{"formula": "copper dialuminide", "sg": "I4/mcm", "case": "vanadium diffusion by exchange with a vacancy, replacing aluminum, with an aluminum-site vacancy as its partner", "xc": "PBEsol on r2SCAN geometries", "m_V at the TS [Bohr magnetons]": 1.76}
{"formula": "columbium carbide", "sg": "Fm-3m", "case": "vanadium replacing Nb", "xc": "optB86b-vdW on r2SCAN geometries", "μ(V) [Bohr magnetons]": 0}